- K3V3O8 (space group P-3m1): r2SCAN+U and HSE06 strongest infrared line 750 cm-1, strongest infrared line's intensity 6888 km/mol, total infrared intensity 12878 km/mol, highest polar longitudinal frequency 1011 cm-1
- Na6WP4 (space group P63mc): DFT (r2SCAN) strongest infrared line 399 cm-1, strongest infrared line's intensity 902 km/mol, total infrared intensity 3019 km/mol, highest polar longitudinal frequency 434 cm-1
- Ca12Bi4PN3 (space group Im-3m): r2SCAN+rVV10 and r2SCAN strongest infrared line 261 cm-1, strongest infrared line's intensity 9686 km/mol, total infrared intensity 19483 km/mol, highest polar longitudinal frequency 491 cm-1
- BaSbF₅ (space group Pbcm, #57): DFT (r2SCAN) strongest infrared line 302 cm-1, strongest infrared line's intensity 473 km/mol, total infrared intensity 1972 km/mol, highest polar longitudinal frequency 537 cm-1
- MoAgF₆ (space group P-1, #2): r2SCAN+U and HSE06 strongest infrared line 624 cm-1, strongest infrared line's intensity 803 km/mol, total infrared intensity 2636 km/mol, highest polar longitudinal frequency 720 cm-1
- Ca₃C₃Se (space group P-6m2, #187): DFT (r2SCAN) strongest infrared line 1733 cm-1, strongest infrared line's intensity 2619 km/mol, total infrared intensity 5609 km/mol, highest polar longitudinal frequency 1778 cm-1
- alpha-iron(II) sulfate (space group Cmcm, #63): r2SCAN+U and HSE06 strongest infrared line 1024 cm-1, strongest infrared line's intensity 1200 km/mol, total infrared intensity 4112 km/mol, highest polar longitudinal frequency 1246 cm-1
- CaSr₂P₄ (space group Fdd2, #43): r2SCAN+rVV10 and r2SCAN strongest infrared line 228 cm-1, strongest infrared line's intensity 614 km/mol, total infrared intensity 2421 km/mol, highest polar longitudinal frequency 411 cm-1
- low-temperature TiNaSi₂O₆ pyroxene: r2SCAN+U and HSE06 strongest infrared line 897 cm-1, strongest infrared line's intensity 1440 km/mol, total infrared intensity 8416 km/mol, highest polar longitudinal frequency 1164 cm-1
- BaAg2F4 (space group I41/a): DFT (r2SCAN) strongest infrared line 330 cm-1, strongest infrared line's intensity 331 km/mol, total infrared intensity 1251 km/mol, highest polar longitudinal frequency 376 cm-1
- tin(II) monofluorophosphate (SnPO₃F) (space group P2₁/c, #14): r2SCAN+rVV10 and r2SCAN strongest infrared line 1077 cm-1, strongest infrared line's intensity 1271 km/mol, total infrared intensity 4300 km/mol, highest polar longitudinal frequency 1211 cm-1
- ThSiO4 (space group P21/c): DFT (r2SCAN) strongest infrared line 965 cm-1, strongest infrared line's intensity 813 km/mol, total infrared intensity 5537 km/mol, highest polar longitudinal frequency 1057 cm-1
- BaAgF4 (space group I4/mcm): r2SCAN and HSE06 strongest infrared line 394 cm-1, strongest infrared line's intensity 386 km/mol, total infrared intensity 1289 km/mol, highest polar longitudinal frequency 483 cm-1
- SnHfMnO₆ (space group P4₂nm, #102): r2SCAN+U and HSE06 strongest infrared line 443 cm-1, strongest infrared line's intensity 2800 km/mol, total infrared intensity 10480 km/mol, highest polar longitudinal frequency 762 cm-1
- Y₃GeO₇ (space group C222₁, #20): r2SCAN and HSE06 strongest infrared line 301 cm-1, strongest infrared line's intensity 1446 km/mol, total infrared intensity 8912 km/mol, highest polar longitudinal frequency 733 cm-1
- alpha-copper(I) tetrachloroaluminate: DFT (r2SCAN) strongest infrared line 473 cm-1, strongest infrared line's intensity 508 km/mol, total infrared intensity 1084 km/mol, highest polar longitudinal frequency 511 cm-1